Calculated properties

Crystal & Symmetry & System & Method & Remark & Result \\
\hline
Al7Ni3Pt2Co2 & P4/mmm, no. 123 & +1% biaxial strain in the (001) plane & r2SCAN meta-GGA & - & calculated band-gap energy 0.0 eV \\
GaCu2CoSc4 & R-3m, no. 166 & - & OFR2 & - & D(E) averaged from about 0.2 eV below to about 0.2 eV above E_F 0.622 states/eV per atom \\
CuNiCo2 & P21/m, no. 11 & - & DFT (PBEsol) & - & lowest q = 0 optical phonon frequency ν_opt (minus sign if imaginary) 92.84 1/cm \\
Al3BAs3Sb & Amm2 & on the lattice of Al3BP3Sb & HSE06 hybrid DFT & - & calculated direct gap E_g,dir 1.356 eV \\
PbFe & P6/mmm, no. 191 & spins up-up-down & optPBE-vdW & - & D(E) averaged from about 0.2 eV below to about 0.2 eV above E_F 1.224 states/eV per atom; near-E_F spin polarization 7.97 %; maximum site-projected spin moment 2.238 μ_B; energy relative to the FM-initialized state 188.5 meV per Fe atom \\
Ag2CdSnTeS2Se & Cm & -1.2% uniaxial strain along [010] & r2SCAN meta-GGA & - & calculated band-gap energy 0.2 eV \\
VNaS2 & R3m, no. 160 & +2% uniaxial strain along [11-20], other dimensions held & r2SCAN meta-GGA & not the ground state & calculated band-gap energy 0.0 eV \\
Ag6RbCsTe4 & C2/m, no. 12 & +1.6% uniaxial strain along [001] & r2SCAN meta-GGA & - & energy relative to the unstrained structure 0.378 meV/atom; tension-positive uniaxial stress 0.199 GPa \\